First-principles data

Calculations on the reaction [C6H5N]H* + Y(MeCp)3 → [C6H5N]Y(MeCp)2* + MeCpH (Y(MeCp)3 = tris(methylcyclopentadienyl)yttrium) at a full inhibitor layer of aniline (bound by aniline + OH* → C6H6N* + H2O; 4.2 per nm²) on amorphous HfO2 with 6.7 OH per nm² (1.19 nm² cell, gas at 10 Pa) with transition-state theory on r2SCAN+rVV10 (remark: not checked against measurements; from a constrained structure, not a true saddle; one patch of a glass that a learned potential made; the final products' energy is unknown; with estimated vibrations) yield a log10 of the site-normalised net rate (s⁻¹) at 150 °C, parallel reactions not considered of -37.7, a log10 of the site-normalised net rate (s⁻¹) at 250 °C, parallel reactions not considered of -31.1 and a log10 of the site-normalised net rate (s⁻¹) at 350 °C, parallel reactions not considered of -26.6.

Calculations on the reaction Mn(iPr-amd)2 → Mn(iPr-amd)* + iPr-amd* (Mn(iPr-amd)2 = bis(N,N'-diisopropylacetamidinato)manganese) on clean TiN(100) surface (supercell area 1.78 nm², p_gas = 10 Pa) with transition-state theory on r2SCAN+rVV10 (remark: this method missed its lab check on sticking probabilities; from a constrained structure, not a true saddle; the product can fall back, so it assumes a further step that takes 1 s; with estimated vibrations) yield a log10 of the site-normalised net rate (s⁻¹) at 150 °C, parallel reactions not considered of 1.0, a log10 of the site-normalised net rate (s⁻¹) at 250 °C, parallel reactions not considered of 1.5, a log10 of the site-normalised net rate (s⁻¹) at 350 °C, parallel reactions not considered of 1.4 and a log10 of the site-normalised net rate (s⁻¹) at 450 °C, parallel reactions not considered of -0.6.

With transition-state theory on rev-vdW-DF2//r2SCAN+rVV10, we obtain for the reaction O-H* + Mn(iPr-amd)2 → O-Mn(iPr-amd)* + HiPr-amd (Mn(iPr-amd)2 = bis(N,N'-diisopropylacetamidinato)manganese) at a full inhibitor layer of (dimethylamino)trimethylsilane (bound by SiMe3(NMe2) + H* → SiC3H9* + C2H7N; 0.7 per nm²) on methylated amorphous SiO2 with 2.8 Si-CH3/nm² and 1.4 OH/nm² (model of SiOCH) (supercell area 1.45 nm², p_gas = 10 Pa) (remark: not checked against measurements; from a constrained structure, not a true saddle; one patch of a glass that a learned potential made; the product can fall back, so it assumes a further step that takes 1 s; the slab may have a lower form; with estimated vibrations) a log10 of the site-normalised net rate (s⁻¹) at 150 °C, parallel reactions not considered of -1.6, a log10 of the site-normalised net rate (s⁻¹) at 250 °C, parallel reactions not considered of -2.6 and a log10 of the site-normalised net rate (s⁻¹) at 350 °C, parallel reactions not considered of -3.2.